DFT results

Task: estimate the optPBE-vdW result for double perovskite La₂NiTiO₆ (remark: doubtful).
Answer: hole effective mass (harmonic mean over directions) 0.997 m_e